Calculated properties

KP2SbSe6 (space group P2_1)
functional: r²SCAN+rVV10
shear modulus G: 10 GPa
Young's modulus of elasticity: 25 GPa

BaAuSi (space group P213)
functional: r2SCAN
shear modulus G: 26 GPa
Young's modulus of elasticity: 68 GPa